## monoclinic InScGe2O7 [C2], same cell size and shape as YScGe2O7
r²SCAN+D3(BJ) results
⟨ε∞⟩: 3.634
long-wavelength index of refraction (isotropic average): 1.906

## tetragonal Sr4SnTe5 [I4/mmm], +1.5% axial strain along [001] at fixed cross-section
r2SCAN results
remark: doubtful
⟨ε∞⟩: 9.012
long-wavelength index of refraction (isotropic average): 3.002

## tetragonal scheelite BVO
N12 results
⟨ε∞⟩: 6.893
long-wavelength index of refraction (isotropic average): 2.626
linear birefringence (e-ray index minus o-ray index): -0.224
observed: BiVO4 (phase not stated): refractive index 2.45 (single crystal, at 670 nm, mean refractive index)

## orthorhombic PbCd3SeTe3 [Pmm2]
EV93 results
⟨ε∞⟩: 7.212
long-wavelength index of refraction (isotropic average): 2.686

## orthorhombic strontium hafnate [Cmcm], ε_biax = +3% in the (010) plane, all other strains zero
r²SCAN+D3(BJ) results
⟨ε∞⟩: 4.068
long-wavelength index of refraction (isotropic average): 2.017

## rhombohedral Mg2Sc3AlO8 [R-3m]
r²SCAN+D3(BJ) results
⟨ε∞⟩: 3.549
long-wavelength index of refraction (isotropic average): 1.884
linear birefringence (e-ray index minus o-ray index): -0.054

## tetragonal ordered Ba0.5Sr0.5MoO4 [I-4m2]
LDA+U results
⟨ε∞⟩: 3.308
long-wavelength index of refraction (isotropic average): 1.819
linear birefringence (e-ray index minus o-ray index): 0.119

## orthorhombic BaCd2O3 [Immm]
r2SCAN results
remark: doubtful
⟨ε∞⟩: 4.843
long-wavelength index of refraction (isotropic average): 2.201